Cu_Sc defect 0.2 Å beneath the Al/Sc-terminated (111) surface of Al3Sc; r²SCAN+rVV10 on rescaled rev-vdW-DF2 geometries (remark: the same calculation in rev-vdW-DF2 missed its lab check on pure metals); Cu_Sc defect formation energy with chemical potentials from solid Cu and solid Sc: 2.19 eV; ΔE_seg (this site minus the equivalent site at 4.9 Å depth): -0.61 eV
amorphous Ga-Zn-O with Ga:Zn = 1:5, O atom (of a hydroxyl; neighbours Zn at 1.92 Å (which has 4 O), Zn at 2.03 Å (4 O), Zn at 2.14 Å (4 O); H at 0.993 Å; 0.99 Å from the defect) at interstitial H (charge -1; as a hydroxyl; nearest metals Zn at 2.4 Å, Zn at 2.4 Å, Zn at 2.6 Å, Zn at 2.6 Å and Zn at 2.7 Å); r2SCAN (remark: such values missed their lab check; a learned potential made the glass; metals trap two of the electrons, and in HSE06 such forms are almost never as stable as charge +1; includes a lasting rearrangement of the glass); ¹⁷O quadrupole coupling C_Q (eQV_zz/h): -4.99 MHz; EFG asymmetry parameter η: 0.75